Computed values

With LAK on r2SCAN geometries, we obtain for an H atom (neighbours Ga at 1.59 Å (which has 3 O), Zn at 2.03 Å (3 O); nearest O at 2.82 and 2.86 Å) at an O vacancy holding two H (charge +2; as one H on metal and a hydroxyl; the missing O was bonded to 2 Ga and 1 Zn; nearest metals Ga at 1.8 Å, Zn at 2.0 Å, Ga at 2.7 Å, Zn at 3.1 Å and Zn at 3.6 Å) in a-InGaZnO4 at a low density of 5.24 g/cm³ (remark: such values missed their lab check, which had only other elements; a learned potential made the glass) a quadrupole coupling C_Q of ²H of 0.075 MHz and a field-gradient asymmetry η of 0.16. With HSE06 on r2SCAN geometries, we obtain for an H atom (neighbours Ga at 1.65 Å (which has 4 O), Ga at 1.73 Å (4 O); nearest O at 2.40 and 2.47 Å) at an O vacancy holding one H (charge +1; as H on metal; the missing O was bonded to 3 Ga; nearest metals Ga at 1.7 Å, Ga at 1.8 Å, Ga at 2.4 Å, Ga at 3.0 Å and Ga at 3.1 Å) in amorphous-phase Ga2O3 (remark: such values missed their lab check, which had only other elements; a learned potential made the glass; includes a lasting rearrangement of the glass) a quadrupole coupling C_Q of ²H of 0.072 MHz and a field-gradient asymmetry η of 0.54. With r²SCAN, we obtain for an H atom (neighbours Zn at 1.68 Å (which has 4 O), Zn at 1.73 Å (4 O); nearest O at 2.52 and 2.57 Å) at interstitial H (charge -1; as H on metal; nearest metals Zn at 1.7 Å, Zn at 1.7 Å, Zn at 2.6 Å, In at 3.0 Å and Zn at 3.1 Å) in amorphous In-Zn mixed oxide with a molar In-to-Zn ratio of 1:3 (remark: such values missed their lab check, which had only other elements; a learned potential made the glass; usually not the lowest form at this charge; includes a lasting rearrangement of the glass) a quadrupole coupling C_Q of ²H of 0.074 MHz and a field-gradient asymmetry η of 0.09. With HSE06 on r2SCAN geometries, we obtain for an H atom (neighbours Ga at 1.66 Å (which has 3 O), Zn at 1.82 Å (3 O); nearest O at 2.69 and 2.87 Å) at an O vacancy holding one H (charge +1; as H on metal; the missing O was bonded to 1 In, 2 Ga and 1 Zn; nearest metals Ga at 1.8 Å, Zn at 1.9 Å, In at 2.6 Å, Ga at 2.9 Å and Ga at 3.3 Å) in a-InGaZnO (In:Ga:Zn = 1:3:6) (remark: such values missed their lab check, which had only other elements; a learned potential made the glass; includes a lasting rearrangement of the glass) a quadrupole coupling C_Q of ²H of 0.061 MHz and a field-gradient asymmetry η of 0.44. Calculations on an H atom (neighbours Zn at 1.65 Å (which has 3 O), Ga at 1.85 Å (3 O); nearest O at 2.50 and 2.54 Å) at an O vacancy holding one H (charge -1; as H on metal; the missing O was bonded to 1 In, 1 Ga and 1 Zn; nearest metals Ga at 1.4 Å, In at 1.8 Å, Zn at 2.2 Å, In at 3.2 Å and Zn at 3.3 Å) in a-InGaZnO (In:Ga:Zn = 4:2:3) with LAK on r2SCAN geometries (remark: such values missed their lab check, which had only other elements; a learned potential made the glass; it may ionize in a larger cell; metals trap two of the electrons, and in HSE06 such forms are almost never as stable as charge +1) yield a quadrupole coupling C_Q of ²H of 0.054 MHz and a field-gradient asymmetry η of 0.57. With r²SCAN, we obtain for an H atom (neighbours Zn at 1.53 Å (which has 3 O), In at 1.97 Å (5 O); nearest O at 2.52 and 2.65 Å) at interstitial H (charge -1; as H on metal; nearest metals Zn at 1.5 Å, In at 2.0 Å, In at 3.3 Å, Zn at 3.6 Å and In at 3.7 Å) in a-InGaZnO (In:Ga:Zn = 1:1:2) (remark: such values missed their lab check, which had only other elements; a learned potential made the glass; usually not the lowest form at this charge; includes a lasting rearrangement of the glass) a quadrupole coupling C_Q of ²H of 0.108 MHz and a field-gradient asymmetry η of 0.05. Calculations on an H atom (neighbours Zn at 1.73 Å (which has 4 O), Zn at 1.75 Å (5 O), Zn at 1.77 Å (4 O); nearest O at 2.39 and 2.41 Å) at interstitial H (charge -1; as H on metal; nearest metals Zn at 1.7 Å, Zn at 1.7 Å, Zn at 1.8 Å, Zn at 2.8 Å and In at 3.2 Å) in amorphous In-Zn oxide (In:Zn = 1:2) with r²SCAN (remark: such values missed their lab check, which had only other elements; a learned potential made the glass; it may ionize in a larger cell; usually not the lowest form at this charge) yield a quadrupole coupling C_Q of ²H of -0.031 MHz and a field-gradient asymmetry η of 0.65. Calculations on an H atom (neighbours In at 1.75 Å (which has 5 O); nearest O at 2.58 and 2.66 Å) at interstitial H (charge -1; as H on metal; nearest metals In at 1.8 Å, Ga at 2.6 Å, Zn at 2.7 Å, Zn at 2.7 Å and In at 2.7 Å) in a-InGaZnO (In:Ga:Zn = 2:1:1) with HSE06 on r2SCAN geometries (remark: such values missed their lab check, which had only other elements; a learned potential made the glass; usually not the lowest form at this charge; includes a lasting rearrangement of the glass) yield a quadrupole coupling C_Q of ²H of 0.055 MHz and a field-gradient asymmetry η of 0.10. With LAK on r2SCAN geometries, we obtain for an H atom (neighbours Ga at 1.64 Å (which has 3 O), Zn at 1.71 Å (3 O); nearest O at 2.72 and 2.73 Å) at an O vacancy holding two H (charge 0; as two H on metals; the missing O was bonded to 2 Ga and 1 Zn; nearest metals Ga at 1.7 Å, Zn at 2.0 Å, Ga at 2.0 Å, Ga at 3.1 Å and In at 3.4 Å) in amorphous In-Ga-Zn oxide (In:Ga:Zn = 1:3:2) (remark: such values missed their lab check, which had only other elements; a learned potential made the glass) a quadrupole coupling C_Q of ²H of 0.101 MHz and a field-gradient asymmetry η of 0.01. Calculations on an H atom (neighbours Ga at 1.55 Å (which has 4 O); nearest O at 2.53 and 2.54 Å; H at 2.02 Å) at an O vacancy holding two H (charge 0; as two H on metals; the missing O was bonded to 1 In and 2 Ga; nearest metals Ga at 1.9 Å, Ga at 2.0 Å, In at 2.3 Å, In at 3.2 Å and Ga at 3.2 Å) in amorphous In-Ga mixed oxide with a molar In-to-Ga ratio of 3:1 with LAK on r2SCAN geometries (remark: such values missed their lab check, which had only other elements; a learned potential made the glass) yield a quadrupole coupling C_Q of ²H of 0.079 MHz and a field-gradient asymmetry η of 0.10. Calculations on an H atom (neighbours Zn at 1.71 Å (which has 3 O), Zn at 1.75 Å (3 O); nearest O at 2.94 and 3.08 Å) at an O vacancy holding one H (charge +1; as H on metal; the missing O was bonded to 4 Zn; nearest metals Zn at 1.8 Å, Zn at 2.0 Å, Zn at 2.5 Å, Zn at 3.0 Å and Ga at 3.0 Å) in amorphous Ga-Zn mixed oxide with a molar Ga-to-Zn ratio of 1:2 with LAK on r2SCAN geometries (remark: such values missed their lab check, which had only other elements; a learned potential made the glass) yield a quadrupole coupling C_Q of ²H of 0.060 MHz and a field-gradient asymmetry η of 0.25. With HSE06 on r2SCAN geometries, we obtain for an H atom (neighbours In at 1.85 Å (which has 4 O), In at 1.97 Å (3 O); nearest O at 2.43 and 2.56 Å) at an O vacancy holding one H (charge -1; as H on metal; the missing O was bonded to 3 In; nearest metals In at 1.5 Å, In at 2.1 Å, In at 2.4 Å, Zn at 2.4 Å and In at 3.6 Å) in amorphous In-Zn mixed oxide with a molar In-to-Zn ratio of 2:1 (remark: such values missed their lab check, which had only other elements; a learned potential made the glass; it may ionize in a larger cell; metals trap two of the electrons, and in HSE06 such forms are almost never as stable as charge +1; includes a lasting rearrangement of the glass) a quadrupole coupling C_Q of ²H of 0.054 MHz and a field-gradient asymmetry η of 0.33. Calculations on an H atom (of a hydroxyl; nearest O at 0.971 and 2.23 Å; its O has Ga at 1.95 Å (which has 5 O), In at 2.09 Å (6 O), In at 2.49 Å (6 O)) at interstitial H (charge +1; as a hydroxyl; nearest metals Ga at 2.5 Å, Ga at 2.6 Å, In at 2.7 Å, In at 3.0 Å and In at 3.0 Å) in amorphous In-Ga mixed oxide with a molar In-to-Ga ratio of 1:1 with r²SCAN (remark: such values missed their lab check, which had only other elements; a learned potential made the glass) yield a quadrupole coupling C_Q of ²H of 0.276 MHz and a field-gradient asymmetry η of 0.06. Calculations on an H atom (neighbours Ga at 1.56 Å (which has 4 O); nearest O at 2.51 and 2.62 Å) at interstitial H (charge -1; as H on metal; nearest metals Ga at 1.6 Å, Zn at 2.5 Å, Ga at 2.7 Å, In at 2.9 Å and In at 3.3 Å) in a-InGaZnO (In:Ga:Zn = 1:4:1) with LAK on r2SCAN geometries (remark: such values missed their lab check, which had only other elements; a learned potential made the glass; usually not the lowest form at this charge) yield a quadrupole coupling C_Q of ²H of 0.077 MHz and a field-gradient asymmetry η of 0.08. Calculations on an H atom (of a hydroxyl; nearest O at 0.992 and 1.85 Å; its O has Zn at 1.97 Å (which has 4 O), In at 2.28 Å (6 O), In at 2.45 Å (6 O)) at interstitial H (charge -1; as a hydroxyl; nearest metals In at 2.6 Å, Zn at 2.6 Å, In at 2.7 Å, In at 2.8 Å and Zn at 2.9 Å) in a-InGaZnO (In:Ga:Zn = 10:1:1) with r²SCAN (remark: such values missed their lab check, which had only other elements; a learned potential made the glass; it may ionize in a larger cell; metals trap two of the electrons, and in HSE06 such forms are almost never as stable as charge +1) yield a quadrupole coupling C_Q of ²H of 0.216 MHz and a field-gradient asymmetry η of 0.03. Calculations on an H atom (of a hydroxyl; nearest O at 1.002 and 1.67 Å; its O has Ga at 1.92 Å (which has 4 O), Zn at 2.04 Å (4 O), In at 2.47 Å (6 O)) at interstitial H (charge +1; as a hydroxyl; nearest metals Zn at 2.2 Å, Ga at 2.4 Å, In at 2.5 Å, In at 2.8 Å and In at 2.9 Å) in a-InGaZnO (In:Ga:Zn = 5:1:3) with HSE06 on r2SCAN geometries (remark: such values missed their lab check, which had only other elements; a learned potential made the glass) yield a quadrupole coupling C_Q of ²H of 0.184 MHz and a field-gradient asymmetry η of 0.09.